r2SCAN+rVV10 predicts that a gain peak (mostly the C-O stretch of O bonded to C and two Mo; the 3rd highest in wavenumber of 3 such) in the infrared difference spectrum (after less before, reacting groups only, field normal to the surface, 20 cm-1 line width) of the step Ru(dmbd)(CO)3 → Ru(dmbd)(CO)2* + CO* (dmbd = 2,3-dimethylbutadiene) on bare Mo(110) (1.1 nm² cell) (remark: such values missed their lab check in r2SCAN+rVV10; the product may have lower forms) has a harmonic normal-mode frequency of 1111 cm⁻¹.
r2SCAN+rVV10//rev-vdW-DF2 predicts that the elementary step SiH3Cl* → SiH3* + Cl* on the Si termination of NbSi2(10-12) at 5.2 nm⁻² I precoverage (1.53 nm² cell) (remark: the same calculation in rev-vdW-DF2 missed its lab check on clean surfaces' barriers; the layer rearranges into a higher form than its reference, and a lower one may exist; an adsorbed state may be short-lived; the saddle has no imaginary mode on a rigid slab; the surface itself rearranges) has a transition-state energy relative to the separately adsorbed products of 1.06 eV.